DFT results

Q: What does DFT (PBEsol) give for hexagonal ReB2 (P63/mmc) (-1% uniaxial strain along [0001])?
A: The density of states within about 0.2 eV of the Fermi level is 0.204 states/eV per atom, the Drude plasma energy (mean over directions) is 6.128 eV, the Drude plasma energy (in the basal plane) is 4.612 eV, the Drude plasma energy (along c) is 8.372 eV, the resistivity times mean free path, ρλ (mean over directions) is 10.92 10⁻¹⁶ Ω m² and the resistivity times mean free path, ρλ (in the basal plane) is 17.14 10⁻¹⁶ Ω m².